{"formula": "α-cristobalite SiO2(101) with 4.9 single silanols per nm²", "case": "band of the Mo-O stretch of O bonded to Mo (mixed with the Si-O stretch of O bonded to Mo and Si; the higher in wavenumber of 2 such; one mode per cell) at the reacting site after the step O-MoOCl3* + H → O-MoOCl2* + HCl (earlier: MoOCl4 binds at O-H and loses Cl as HCl), 1.6 nm² cell", "xc": "r2SCAN+rVV10", "remark": "not checked against measurements; the product may have lower forms", "infrared intensity (per cell, field normal to the surface) [km/mol]": 110}